First-principles data

Formula & Space group & Case & Method & Result \\
\hline
monoclinic La₄NiSi₅O₁₈ & #6 & - & HSE06 & calculated energy band gap 1.52 eV \\
Li2ZrI6 & P-31m & - & r2SCAN+rVV10 & atomic volume 34.0 Å³ per atom \\
tetragonal TaW₇ & #123 & - & r2SCAN & particle elongation (Gibbs–Wulff construction) 1.01; flatness of the equilibrium crystal shape 1; ⟨γ⟩_Wulff 3.618 J/m^2; 5 nm particle formation energy 0.400 eV/atom; equilibrium morphology sphericity 0.96 \\
hexagonal Nb₄GeC₃ & #194 & - & r2SCAN & shear modulus of elasticity 132 GPa; elastic modulus 334 GPa \\
orthorhombic Sr₂Pd₃Sb₃ & #71 & - & r2SCAN & atomic volume 25.0 Å³ per atom \\
Al4SiC4 & P63mc & compare: mixture & BEEF-vdW & energy of formation ΔEf at the BEEF-vdW level -0.082 eV/atom; standard deviation σ_BEEF of the formation energy E_f 0.203 eV/atom; ensemble spread of the energy of decomposition into competing phases 4 meV/atom; fraction of ensemble samples in which its formation from the competing phases is energetically favourable 0.00 % \\
orthorhombic ScSbO₄ & #65 & - & DD-r2SCANH with spin-orbit coupling & calculated energy band gap 4.58 eV \\
Ba7Sr8Pd(O2)16 & P1 & - & r2SCAN0 & atomic volume 15.3 Å³ per atom \\